First-principles data

Q: What does r2SCAN+U+rVV10 give for Rb3LiMn2Br9 in #164?
A: The nearest neighbours (Mn–Br) is 2.55 Å, the nearest neighbours (Li–Br) is 2.67 Å and the nearest neighbours (Rb–Br) is 3.69 Å.

Q: What does DFT-r2SCAN give for Dy2Ni3B6 in #65?
A: The nearest neighbours (B–B) is 1.74 Å, the nearest neighbours (Ni–B) is 2.12 Å and the nearest neighbours (Dy–B) is 2.72 Å.

Q: What does r2SCAN+U give for MgCoSn2V3(PO4)6 in #1?
A: The nearest neighbours (P–O) is 1.50 Å, the nearest neighbours (V–O) is 1.82 Å, the nearest neighbours (Co–O) is 1.95 Å, the nearest neighbours (Mg–O) is 1.97 Å and the nearest neighbours (Sn–O) is 2.20 Å.

Q: What does r2SCAN+rVV10 give for ScPoAt in #59?
A: The nearest neighbours (Sc–At) is 2.99 Å and the nearest neighbours (Sc–Po) is 2.99 Å.

Task: estimate the DFT-r2SCAN result for GaCr3Se5 in #12.
Answer: nearest neighbours (Cr–Se) 2.48 Å and nearest neighbours (Ga–Se) 2.91 Å

Task: estimate the DFT-r2SCAN result for Co3Ni in #44.
Answer: nearest neighbours (Co–Co) 2.45 Å and nearest neighbours (Ni–Ni) 2.45 Å

Task: estimate the r2SCAN+rVV10 result for Cu3GaTe4 in #160.
Answer: nearest neighbours (Cu–Te) 2.51 Å and nearest neighbours (Ga–Te) 2.57 Å

Q: What does r2SCAN+rVV10 give for Ba4N2HCl in R-3m?
A: The nearest neighbours (Ba–N) is 2.76 Å, the nearest neighbours (Ba–H) is 3.01 Å and the nearest neighbours (Ba–Cl) is 3.30 Å.

Task: estimate the DFT-r2SCAN result for Y10Ga3Te3 in P-62m.
Answer: nearest neighbours (Y–Ga) 3.00 Å, nearest neighbours (Y–Te) 3.01 Å and nearest neighbours (Y–Y) 3.10 Å

Q: What does r2SCAN+rVV10 give for Li3Pm2DyTe6 in #12?
A: The nearest neighbours (Li–Te) is 3.03 Å, the nearest neighbours (Dy–Te) is 3.07 Å and the nearest neighbours (Pm–Te) is 3.13 Å.

Q: What does DFT-r2SCAN give for Ca5Ga2Ge5 in #12?
A: The nearest neighbours (Ga–Ge) is 2.44 Å, the nearest neighbours (Ge–Ge) is 2.91 Å, the nearest neighbours (Ca–Ge) is 3.04 Å and the nearest neighbours (Ca–Ga) is 3.11 Å.

Q: What does DFT-r2SCAN give for PdAu7In4 in P-1?
A: The nearest neighbours (Pd–In) is 2.74 Å, the nearest neighbours (Au–In) is 2.76 Å, the nearest neighbours (Pd–Au) is 2.79 Å and the nearest neighbours (Au–Au) is 2.81 Å.

Q: What does DFT-r2SCAN give for CaAl2SiO6 in #1?
A: The nearest neighbours (Si–O) is 1.62 Å, the nearest neighbours (Al–O) is 1.71 Å and the nearest neighbours (Ca–O) is 2.33 Å.

Q: What does r2SCAN+rVV10 give for Ba8SbP3Br4 in #166?
A: The nearest neighbours (Ba–P) is 3.20 Å, the nearest neighbours (Ba–Sb) is 3.32 Å and the nearest neighbours (Ba–Br) is 3.42 Å.

Task: estimate the DFT-r2SCAN result for CuScS2 in #10.
Answer: nearest neighbours (Cu–S) 2.29 Å and nearest neighbours (Sc–S) 2.58 Å

Task: estimate the r2SCAN+rVV10 result for BaBiAuSe3 in #11.
Answer: nearest neighbours (Au–Se) 2.72 Å, nearest neighbours (Bi–Se) 2.89 Å and nearest neighbours (Ba–Se) 3.29 Å